DFT results

- MgGeTi2O6 (R3): rev-vdW-DF2 (remark: doubtful: the cell and its end members may not have kept one structure) energy of mixing from GeTiO3 and MgTiO3 in the R-3 structure 68.47 meV/atom